When NiCoNb2Hf2Ge4 (Cm) is calculated with vdW-DF3-opt2, the density of states N(E) averaged over approximately EF ± 0.4 eV is 0.565 states/eV per atom. We ran WC on a neutral interstitial C atom in GaNi2Y (P63/mmc) (32-atom cell) and found that its density of states N(E) averaged over approximately EF ± 0.4 eV is 0.613 states/eV per atom. We ran r2SCAN meta-GGA on Pt substituting for Ge in A15 Nb3Ge (Pm-3n) (1 in 8) and found that its density of states N(E) averaged over approximately EF ± 0.4 eV is 0.954 states/eV per atom. We ran EV93 on Ru substituting for Co (site 2 of 3) in YbCo3 (R-3m) (11.1% Ru) (remark: 4f moments left out) and found that its density of states N(E) averaged over approximately EF ± 0.4 eV is 1.076 states/eV per atom, its spin polarisation in the vicinity of the Fermi level is -60.75 %, its net spin magnetic moment per cell is 12.39 μB and its max. atomic spin moment ms is 1.765 μB.